Computed values

At the r2SCAN, with independent particles level, the Y-Ag-In compound YAgIn₂ (space group Cmcm) shows an extinction coefficient κ of the film at a wavelength of 365 nm of 3.06 and a real part of the film's complex refractive index at 365 nm of 2.40. According to r2SCAN, with independent particles, La9Co2In3 (space group P-3m1) has an extinction coefficient κ of the film at a wavelength of 193 nm of 2.08 and a real part of the film's complex refractive index at 193 nm of 0.65. At the a learned potential, harmonic, on a structure that the potential relaxed and DFT didn't level, the bismuth niobium oxide Bi₂₄Nb₂O₄₁ (space group P222) shows a frequency of the softest zone-centre optic mode with a machine-learning interatomic potential (negative when imaginary) of 20 cm-1, a highest Γ-point phonon frequency without LO-TO splitting (machine-learning potential) of 813 cm-1, a lowest vibrational wavenumber among modes that double the unit cell (machine-learned force field, negative when imaginary) of -19 cm-1, a wavenumber of the largest imaginary mode from a machine-learned force field (written as negative, 0 if absent) of -19 cm-1 and a highest phonon frequency from a machine-learned interatomic potential of 813 cm-1. According to DFT-HSE06, Zn3Ga2Se6 (space group R3) has a formation energy of -0.79 eV per atom. At the r2SCAN+rVV10 level, Zn₃TeSe₂ (space group Cc) shows a κL along a at 300 K (BTE, r2SCAN) of 11.70 W/(m K), a κph(300 K) parallel to b from the Peierls–Boltzmann equation at the r²SCAN level of 10.34 W/(m K), a lattice thermal conductivity κL in the c direction at 300 K from the phonon BTE with the r2SCAN functional of 11.75 W/(m K), a phonon mean free path at 50% cumulative lattice thermal conductivity at 300 K (BTE, r2SCAN) of 137.1 nm, an isotope-pure κph at T = 300 K, averaged over directions (BTE, r2SCAN) of 11.60 W/(m K) and a r2SCAN BTE 4ph share of heat-carrying phonon scattering at T = 300 K of 15.0 %. According to DFT-HSE06, CaGa2Si2O8 (space group P-1) has a calculated Eg^dir of 6.02 eV and a calculated band gap with SOC of 6.02 eV. According to r2SCAN+rVV10, Hg2SeS (space group P3m1) has a formation energy of -0.20 eV per atom. According to Boltzmann equation in r2SCAN+rVV10, Rb₂SiAs₂ (space group Ibam) has an off-diagonal share of the lattice thermal conductivity at 300 K from r2SCAN Boltzmann transport of 6.96 %, a ratio of largest to smallest principal lattice thermal conductivity at 300 K from the phonon Boltzmann equation at the r²SCAN level of 3.24, a lowest principal lattice thermal conductivity at 300 K from the phonon Boltzmann equation with r2SCAN force constants of 0.80 W/(m K), an average phonon linewidth-to-frequency ratio at 300 K from the Boltzmann transport equation with r2SCAN of 2.59 % and an isotropic average of the lattice thermal conductivity tensor at 300 K (Boltzmann transport, r2SCAN meta-GGA) of 1.46 W/(m K). At the r2SCAN, harmonic level, the nickel zinc silicide Ni₄Zn₃Si (space group P4/mmm) shows a lowest zone-centre optical mode frequency calculated with r2SCAN (negative if imaginary) of 88 cm-1, a highest q = 0 phonon frequency from the analytic part of the r2SCAN dynamical matrix of 364 cm-1, a lowest cell-doubling phonon frequency (r2SCAN, negative if imaginary) of 46 cm-1, a frequency of the most unstable phonon mode from r2SCAN (negative, or 0 if all modes are stable) of 0 cm-1, a maximum phonon wavenumber at the r2SCAN level of 433 cm-1 and a mean phonon wavenumber at the r²SCAN level of 196 cm-1. According to HSE06, with r2SCAN's spin-orbit correction, the thallium cerium copper selenide Tl₂CeCu₂Se₄ (space group C2/m) (wavelength: 850, thickness: 1500, diameter: 30, bias: 3, gap: HSE06, bands: hse06) has a calculated photodiode band gap of 1.02 eV. According to DFT-r2SCAN, Zr3TaC2N2 (space group R-3m) has an incompressibility of 271 GPa. At the DFT-r2SCAN level, the (001) surface of thorium ruthenium silicide ThRu₂Si₂ (space group I4/mmm) shows a surface energy σ of 1.65 J m⁻². According to full matrix elements in PBEsol, on HSE06's bands, Cd₃Te₂S (space group Imm2) (carriers: holes) has a μp (full-matrix-element calculation) of 100 cm2/V·s. At the DFT-r2SCAN level, the zinc beryllium telluride ZnBe₂Te₃ (space group Imm2) shows an incompressibility of 56 GPa. According to DFT-r2SCAN, Na2PdH2 (space group I4/mmm) has a cell volume per atom of 14.1 A^3/atom. At the PBE0 level, the lanthanum yttrium oxide La₃YO₆ (space group R3̄) shows an ε_inf of 3.69, a lowest Γ-point optical vibrational wavenumber of 77 cm-1 and a highest phonon frequency at Γ with the non-analytical term correction of 574 cm-1. At the r2SCAN with the coupling to phonons level, Sc₈C₂N₃ (space group C2/m) shows a Sommerfeld constant from r2SCAN with any spin-orbit coupling correction included of 11.24 mJ/(mol K²). According to r2SCAN+rVV10, the magnesium zinc sulfide Mg₃ZnS₄ (space group Pmn2₁) (temperature: 300) has a r2SCAN-BTE phonon thermal conductivity at 300 K, maximised over all directions of 14.44 W/(m K), an isotope-pure κph at T = 300 K, averaged over directions (BTE, r2SCAN) of 14.15 W/(m K), a r2SCAN BTE 4ph share of heat-carrying phonon scattering at T = 300 K of 9.8 %, a phonon mean free path at 50% cumulative lattice thermal conductivity at 300 K (BTE, r2SCAN) of 89.4 nm, a κL along a at 300 K (BTE, r2SCAN) of 14.00 W/(m K) and a κph(300 K) parallel to b from the Peierls–Boltzmann equation at the r²SCAN level of 12.15 W/(m K). According to Boltzmann equation in r2SCAN, Ga₃AgAs₂Se₂ (space group P4̄m2) has an off-diagonal share of the lattice thermal conductivity at 300 K from r2SCAN Boltzmann transport of 5.00 %, a ratio of largest to smallest principal lattice thermal conductivity at 300 K from the phonon Boltzmann equation at the r²SCAN level of 3.27, a lowest principal lattice thermal conductivity at 300 K from the phonon Boltzmann equation with r2SCAN force constants of 0.95 W/(m K), an average phonon linewidth-to-frequency ratio at 300 K from the Boltzmann transport equation with r2SCAN of 3.00 % and an orientationally averaged κ_lat at 300 K from r2SCAN of 2.38 W/(m K). According to Meep, on r2SCAN, the Au-Al-Sn compound Au₂Al₂Sn (space group P6₃/mmc) has an image contrast of the mask's dense lines of 93.9 % and a mask ΔBF between two pitches of 14.7 nm. According to Boltzmann equation in r2SCAN, CdGeO₃ (space group C2/c) has an off-diagonal share of the lattice thermal conductivity at 300 K from r2SCAN Boltzmann transport of 10.00 %, a ratio of largest to smallest principal lattice thermal conductivity at 300 K from the phonon Boltzmann equation at the r²SCAN level of 1.52, a lowest principal lattice thermal conductivity at 300 K from the phonon Boltzmann equation with r2SCAN force constants of 3.03 W/(m K), an average phonon linewidth-to-frequency ratio at 300 K from the Boltzmann transport equation with r2SCAN of 2.30 % and an isotropic average of the lattice thermal conductivity tensor at 300 K (Boltzmann transport, r2SCAN meta-GGA) of 3.61 W/(m K). According to Meep, on r2SCAN, the calcium platinum silicide Ca₂Pt₆Si (space group P6₃/mmc) has a wire-grid extinction ratio (ER) at λ = 365 nm of 25.6 dB and a wire-grid polarizer transmittance at 365 nm of 66 %. According to DFT-r2SCAN, Sn₂Cd₂Sb₃P(110) surface (space group C2) has a surface energy σ of 0.49 J m⁻². At the DFT-r2SCAN level, the (11-20) surface of GaAl2P3 (space group P3m1) shows an E_vac − E_VBM of 5.83 eV.